tetragonal V$_2$ScYO$_8$ in #119; r²SCAN; calculated band gap: 3.12 eV
rhombohedral MoW$_4$Ta$_2$ in #166, -0.8% uniaxial strain along [0001]; PBEsol+DMFT; calculated band gap: 0.00 eV
rhombohedral GaHf$_2$N in #160, at 7.5 GPa; r²SCAN; calculated band gap: 0.00 eV
monoclinic In$_3$AlBa$_2$Se$_4$Te$_4$ in #6; WC; calculated band gap: 1.54 eV
Li2PbGeSe2S2 in Fmm2; GW (G₀W₀@r2SCAN) (remark: doubtful: the result may have an error that comes from the set-up or the analysis); calculated band gap: 2.64 eV
cadmoselite (cadmium selenide), +0.75% uniaxial strain along [11-20]; LDA; calculated band gap: 0.41 eV [experiment: unstrained CdSe (α, P63mc): band gap = 1.74 eV (298 K)]
Au3PO4 in P-3m1; rVV10; calculated band gap: 0.00 eV
tetragonal BSi$_2$As in #122, at 1.5 GPa; HSE06; calculated band gap: 0.59 eV